Calculations on O/Al/Pt/Al(111) at +5% strain with HSE06 (our DFT code) yield an O chemisorption energy at 1/4 ML of -4.84 eV, an E_ads(O) from 1/4 to 1/2 ML of -4.71 eV, a differential adsorption energy of oxygen on going from 1/2 to 1 monolayer of -5.67 eV and a work-function change Δφ at 1/4 monolayer of 0.23 eV. With a tunnelling model on r²SCAN (VASP, relaxed, spin orbit: False), we obtain for a-Ti₀.₅₀Si₀.₅₀/Si contact sample #7 with Si-site In in the film (site #11, neighbors 7 × Ti, 2 × Si) a log10 of the specific contact resistivity in Ω·cm² of -8.85. Calculations on the Mo Σ3(111) GB with interstitial C at site 1 with PET-MAD (a learned potential) yield an average segregation energy per defect of -1.60 eV and a GB excess volume of 0.364 angstrom. Calculations on Ge migrating at the Si(001)–SiO₂ boundary (path Si⁰→Si³⁺→O, model A, entry #25, r(Si–Si) = 2.34 Å, θ(Si–O–Si) = 140°) with PET-MAD (a learned potential) yield an energy after the jump minus energy before of -0.266 eV and an activation energy for migration of 1.38 eV. With LDA (SIESTA, on a learned potential's structure, basis: double-ζ polarised), we obtain for a Σ17(410) boundary in Cu with S inserted in cavity 1 and O substituted for the small-volume Cu atom an area-specific resistance (ASR) of 1.445 fΩ m². Calculations on As for Si in plane 1 (site 1, with 1 Ge and 3 Si as neighbours) at a contact of amorphous Ti0.33(Si,Ge)0.67 on Si0.5Ge0.5, sample 3 with PET-MAD (a learned potential, unrelaxed) yield a dopant segregation energy referenced to the bulk of -0.409 eV. Calculations on oxygen adsorbed on Pt(111) with BEEF-vdW (Quantum ESPRESSO) yield an O chemisorption energy at 1/4 ML of -1.04 eV, an E_ads(O) from 1/4 to 1/2 ML of -0.523 eV, a differential adsorption energy of oxygen on going from 1/2 to 1 monolayer of 0.495 eV, a work-function change Δφ at 1/4 monolayer of 0.23 eV and a surface-normal vibrational wavenumber of O at 1/4 ML of 428 cm-1. With DFT (r2SCAN), we obtain for Al for Si in plane 2 (site 1, with 4 Si as neighbours) at a contact of amorphous Ti0.33Si0.67 on Si, sample 2 a volume increase due to the dopant of 2.25 Å3, a residual ΔE after dopant removal of 0.00026 eV and a magnitude of the residual volume change after removing the dopant of 0.59 Å3.